First-principles data

Q: What does r2SCAN give for MnSiY (P4/nmm)?
A: The density of electronic states g(E) within roughly 0.2 eV on either side of the Fermi level is 0.459 states/eV per atom, the DOS spin polarization near E_F is -69.48 % and the largest single-site spin moment (m_max) is 2.593 μ_B.

Task: estimate the PBEsol result for Ge2Pb3Si (Imm2) (cell parameters taken from Sn3Ge2Si).
Answer: density of electronic states g(E) within roughly 0.2 eV on either side of the Fermi level 0.106 states/eV per atom

Q: What does r2SCAN give for IrRh2 (Immm)?
A: The density of electronic states g(E) within roughly 0.2 eV on either side of the Fermi level is 1.073 states/eV per atom, the average v_F is 5.129 10⁵ m/s, the Drude plasma energy ħω_p averaged over directions is 8.446 eV and the product of resistivity and electron mean free path, averaged over directions is 4.419 10⁻¹⁶ Ω m².

Task: estimate the LDA result for Au2Cd3 (R-3m).
Answer: density of electronic states g(E) within roughly 0.2 eV on either side of the Fermi level 0.289 states/eV per atom